With GGA-PBEsol, we obtain for Ba2NiVS6 (barium nickel vanadium sulfide) [P-3m1] a magnetization M of 0.00 μB/atom.